DFT results

| compound | symmetry | theory | mean Bader basin volume (Ca) [Å³] | mean Bader basin volume (As) [Å³] | mean Bader basin volume (Se) [Å³] |
|---|---|---|---|---|---|
| Ca₈As₅Se | I4̄, tetragonal | r2SCAN+rVV10 | 14.4 | 39.5 | 37.1 |